DFT results

Compound & Space group & Theory & Result \\
\hline
Ag2ZrF7 & C2/c, no. 15 & r2SCAN shifted to the HSE06 gap & refractive index at long wavelengths 2.68; electronic permittivity 7.18; refractive index at 589 nm 1.46; birefringence at long wavelengths 2.097; birefringence at 589 nm 0.862; onset of direct absorption at 1 per μm 0.91 eV \\
Sr2PtCu3Ge4 & P-4m2, no. 115 & r2SCAN & volume 19 Å³ per atom \\
Sr2MgCu4Zn3 & P-4m2, no. 115 & r2SCAN & electrons per atom (filled shells, Cu 3d) 9.9; band centre from the Fermi level (filled shells, Cu 3d) -3.03 eV; electrons per atom (filled shells, Zn 3d) 10; band centre from the Fermi level (filled shells, Zn 3d) -7.35 eV \\
SrSn2Cl6·5H2O & C2/c, no. 15 & r2SCAN + spin-orbit coupling & r2SCAN gap with the coupling 4.18 eV \\